Computed values

cubic CsH$_6$MnRb (F$\bar{4}$3m) by DFT (PBEsol) (remark: doubtful) => lowest zone-center optical phonon frequency (negative if imaginary) 60.57 1/cm
BiSbS2I2 (Pmn21) by PBE+D3(BJ) => lowest zone-center optical phonon frequency (negative if imaginary) 28.34 1/cm, one-third of the trace of the high-frequency dielectric tensor 10.65, directionally averaged long-wavelength refractive index 3.263
rock-salt RbF (Fm-3m), -1% biaxial strain in the (110) plane by PET-MAD-S 1.6 (machine-learned potential) => lowest zone-center optical phonon frequency (negative if imaginary) 156.7 1/cm
orthorhombic Hf$_2$IrO$_8$Ta (Cmm2) by MACE-MPA-0 (machine-learned potential) => lowest zone-center optical phonon frequency (negative if imaginary) 64.96 1/cm
Br$_2$Cd, 2D form, in-plane ε$_{xx}$ = ε$_{yy}$ = -0.75% by DFT (PBE) => lowest zone-center optical phonon frequency (negative if imaginary) 68.20 1/cm
hcp Ir (P6$_3$/mmc) by PET-OMat-S (machine-learned potential) => lowest zone-center optical phonon frequency (negative if imaginary) 108.7 1/cm
CsCl-type CuZr, -1.5% equibiaxial strain in (111) by PET-OMat-S (machine-learned potential) => lowest zone-center optical phonon frequency (negative if imaginary) 149.7 1/cm
cubic AgI$_6$K$_2$Lu (Fm$\bar{3}$m) by PET-OMat-S (machine-learned potential) => lowest zone-center optical phonon frequency (negative if imaginary) -33.66 1/cm
ScGe2SbSe5 (P3m1) by DFT-LDA => lowest zone-center optical phonon frequency (negative if imaginary) 35.20 1/cm
CsLiH2O2 (Pm) by DFT (PBEsol) => lowest zone-center optical phonon frequency (negative if imaginary) -453.3 1/cm
trigonal ordered CdS$_{0.75}$Se$_{0.25}$ (P3m1) by DFT (PBEsol) => lowest zone-center optical phonon frequency (negative if imaginary) 29.33 1/cm
cubic GeN$_8$PbSi$_4$ (F$\bar{4}$3m) by GFN1-xTB (tight binding) => lowest zone-center optical phonon frequency (negative if imaginary) 146.3 1/cm
zinc-blende InP (F-43m), -1.2% biaxial strain in the (001) plane by DFT (PBEsol) => lowest zone-center optical phonon frequency (negative if imaginary) 299.2 1/cm
SeSnTe, 2D form by DFT (PBEsol) => lowest zone-center optical phonon frequency (negative if imaginary) 81.05 1/cm
tetragonal GeHfSe$_8$Zr$_2$ (P$\bar{4}$2m) by SevenNet-l3i5 (machine-learned potential) => lowest zone-center optical phonon frequency (negative if imaginary) 64.59 1/cm
tetragonal AgC$_2$ZnZr (I$\bar{4}$m2), at 6 GPa by DFT (PBE) => lowest zone-center optical phonon frequency (negative if imaginary) -38.98 1/cm
hcp Cu (P6$_3$/mmc), uniaxial strain ∥ [11$\bar{2}$0]: +3% by DFT (r2SCAN) => lowest zone-center optical phonon frequency (negative if imaginary) 102.1 1/cm
rhombohedral AsGa$_4$PSb$_2$ (R3m) by PET-OMAD-S (machine-learned potential) => lowest zone-center optical phonon frequency (negative if imaginary) 36.64 1/cm
monoclinic BaO$_6$SrTi$_2$ (Cm), +2% equibiaxial strain in (001) by DFT (PBEsol) => lowest zone-center optical phonon frequency (negative if imaginary) 86.79 1/cm
tetragonal Co$_2$IrTi (P4/mmm) by DFT-LDA => lowest zone-center optical phonon frequency (negative if imaginary) 167.8 1/cm
tetragonal Ca$_3$O$_7$PV (I4mm) by PET-OMat-S (machine-learned potential) => lowest zone-center optical phonon frequency (negative if imaginary) -500.6 1/cm
MgSnN2 (P3m1), at 10 GPa by DFT (PBEsol) => lowest zone-center optical phonon frequency (negative if imaginary) 118.5 1/cm
orthorhombic O$_4$TeZn (Pnma) by DFT (PBE) => lowest zone-center optical phonon frequency (negative if imaginary) 15.74 1/cm
trigonal ordered MgSe$_{0.25}$Te$_{0.75}$ (P3m1) by DFT (PBE) => lowest zone-center optical phonon frequency (negative if imaginary) 31.43 1/cm, one-third of the trace of the high-frequency dielectric tensor 5.353
Pd2Au3In2Sn3 (P2/m) by PET-OMat-S (machine-learned potential) (remark: doubtful: it relaxed to a cell whose proportions differ from the given one's by over 8%) => lowest zone-center optical phonon frequency (negative if imaginary) 12.99 1/cm
cubic ClCs (Pm$\bar{3}$m), -4.5% equibiaxial strain in (110) by PET-OMAD-S (machine-learned potential) => lowest zone-center optical phonon frequency (negative if imaginary) 80.41 1/cm
hexagonal Rh (P6$_3$/mmc) by DFT (PBEsol) => lowest zone-center optical phonon frequency (negative if imaginary) 95.14 1/cm
ScSbSe2Te (R3m) by DFT-LDA => lowest zone-center optical phonon frequency (negative if imaginary) 61.19 1/cm
rutile GeO$_2$, uniaxial strain ∥ [100]: -1.6% by rigid-ion Morse (force field) => lowest zone-center optical phonon frequency (negative if imaginary) 217.4 1/cm
GaS (R-3m), -2% uniaxial strain along [1-100] by PBE+D3(BJ) => lowest zone-center optical phonon frequency (negative if imaginary) 69.54 1/cm
SeTeW, 2D form by rev-vdW-DF2 => lowest zone-center optical phonon frequency (negative if imaginary) 135.4 1/cm
rhombohedral AgBiISb (R3m) by PBE+D3(BJ) => lowest zone-center optical phonon frequency (negative if imaginary) 49.75 1/cm